Calculated properties

TASK gives N_O near the a-Al2O3/bixbyite In2O3(001) interface (located in bixbyite-type In2O3 at a distance of 2.5 Å from interface 1) (remark: one site in one model; shallow levels aren't counted) a stable charge with the Fermi level at the VBM of bixbyite In2O3 of 3 e and a stable charge with the Fermi level at the CBM of bixbyite In2O3 of -1 e.